Calculated properties

According to r2SCAN meta-GGA, Al6GaZn5 [P2/m, monoclinic] has an enthalpy of formation of 0.06 eV/atom.

According to r2SCAN meta-GGA, Cu2Sr2SeSF2 [P4mm, tetragonal] has a m_e* of 0.34 m_e.

According to r2SCAN meta-GGA, PbCdCa [P-62m, hexagonal] has a Cd 4d PDOS per atom integrated over occupied states of 10, a DOS-weighted average of E − E_F over occupied Cd 4d states of -9.46 eV, a Pb 6s PDOS per atom integrated over occupied states of 1.8, a DOS-weighted average of E − E_F over occupied Pb 6s states of -8.99 eV, a Pb 6p PDOS per atom integrated over occupied states of 4.2 and a DOS-weighted average of E − E_F over occupied Pb 6p states of -2.15 eV.

According to r2SCAN+U, SnCuF6 [C2/c, monoclinic] has a principal component of the electric field gradient at the copper site of 30.7 ×10²¹ V/m², a Cu quadrupolar asymmetry parameter η_Q of 0.12, an unsigned quadrupole coupling constant (QCC) of Cu of 163 MHz, a max. NQR freq. (Cu) of 81.7 MHz, a principal component of the electric field gradient at the tin site of 7.41 ×10²¹ V/m² and a Sn quadrupolar asymmetry parameter η_Q of 0.36.

According to r2SCAN+rVV10, ZrNaKSe3 [C2/c, monoclinic] has a minimum Zr–Se interatomic distance of 2.49 Å, a minimum Na–Se interatomic distance of 2.78 Å and a minimum K–Se interatomic distance of 3.52 Å.

According to r2SCAN meta-GGA, NpFeRbN3 [P-1, triclinic] has an E_hull of 12 meV per atom, a cohesive energy E_c of 4.75 eV/atom, a density ρ of 6.30 g/cm³ and an energy of formation including the spin-orbit interaction of -0.747 eV/atom.

At the r2SCAN meta-GGA level, AuAg3F12 [P-1, triclinic] shows a J_s of 0.002 T and a spin polarization of the density of states at the Fermi level of -29 %.

At the r2SCAN meta-GGA level, ZnTb2BaO5 [Pnma, orthorhombic] shows an O 2p PDOS per atom integrated over occupied states of 5.1 and a barycentre of the filled part of the O 2p band referenced to the valence band edge E_v of -2.06 eV.

According to r2SCAN meta-GGA, Bi2ZnPt7P2 [I4/mmm, tetragonal] has a DOS(E_F) (with SOC) of 0.53 per eV per atom.

At the r2SCAN meta-GGA level, Al12Ti [Im-3, cubic] shows an imaginary dielectric function ε_2 (interband only) at 3 eV of 19 and an imaginary dielectric function ε_2 (interband only) at 5 eV of 4.6.

According to r2SCAN meta-GGA, Zr6CN5 [C2/m, monoclinic] has a minimum Zr–C interatomic distance of 2.27 Å and a minimum Zr–N interatomic distance of 2.29 Å.

According to r2SCAN+rVV10, GaPCl [R-3m, rhombohedral] has a ΔE(VB1–VB2) of 0.00 eV.